Se4 Sn1 Te2 Zn5 (space group Pmm2, #25) by PET-MAD-S 1.6 (machine-learned potential) (remark: without LO-TO splitting) -> top zone-centre optical mode 165 1/cm
Al2 In1 Ru12 (space group I4/m, #87) by DFT (PBEsol) (remark: doubtful: the average over energy may be far from the value at the Fermi level itself, and can even change the other way) -> electronic DOS in a window of about ±0.4 eV centered on the Fermi energy 1.150 states/eV per atom